Simulation summary

Crystal	Space group	Case	Functional	Remark	Mean atomic volume [Å³/atom]
In2Ga3P4Sb	R3m	+0.8% biaxial strain in the (0001) plane	DFT-PBEsol	-	24.1
InCoMn2	F-43m	(111) in-plane biaxial strain of -0.5%	DFT-PBEsol	not the ground state	13.8
Sc4CS3	Cmmm	-	PET-MAD-S 1.6 (machine-learned potential)	-	16.6
InCu4Sc	F-43m	-	DFT-r2SCAN	-	14.4